With rev-vdW-DF2, we obtain for COOH adsorbed on Ir(211) precovered with 12.8 F per nm² (1.09 nm² cell) a shortest O-Ir distance (adsorbate O, surface Ir) of 2.10 angstrom, a shortest C-Ir distance (adsorbate C, surface Ir) of 2.01 angstrom, a max. O-C bond length (adsorbate) of 1.29 angstrom and an O-H bond length of the adsorbed species of 1.01 angstrom.